Calculated properties

Task: estimate the HSE03 result for an atomically thin sheet of ScCl₃ (using the FeCl₃ cell parameters).
Answer: calculated band-gap energy 4.92 eV

Task: estimate the HSE06@PBE result for Ga₂AlBP₄ (Pmm2, No. 25).
Answer: calculated band-gap energy 1.73 eV

Q: What does PBE+D4 give for Al₂PAs (R3m, No. 160) (biaxial ε_∥ = -1.2%, (112̄0) plane)?
A: The calculated band-gap energy is 1.29 eV.

Task: estimate the WC result for CuGe3Te4 (Cmmm) (at 8 GPa).
Answer: calculated band-gap energy 0.00 eV

Q: What does GGA-PBEsol give for Al₃PAsSb (P3m1, No. 156)?
A: The calculated band-gap energy is 0.41 eV.

Task: estimate the revPBE result for Ba₃Sr₃Mn₂N₆ (P6̄, No. 174).
Answer: calculated band-gap energy 0.00 eV

Q: What does optB88-vdW give for InAl3N4 (Cm) (-3% uniaxial strain along [010])?
A: The calculated band-gap energy is 2.18 eV.

Q: What does GGA-PBEsol give for chalcopyrite CuGaTe₂?
A: The calculated band-gap energy is 0.34 eV.
Experiment gives it a band gap of 1.2 eV (chalcopyrite, 300 K).